First-principles data

compound  system  method  reaction enthalpy at 298 K [eV]
reaction Rh(acac)(CO)2(g) + 19/4 O2(g) → Rh(s) + 3 CO2(g) + 4 CO(g) + 7/2 H2O(g)  acac: acetylacetonate  CCSD(T) with measured sublimation enthalpies  -19.18